Simulation summary

4H-ZnS (-1.5% biaxial strain parallel to (0001)) was studied in Stillinger-Weber (force field), where its strain energy per atom equals 3.443 meV/atom and its average in-plane stress (tensile positive) equals -2.063 GPa.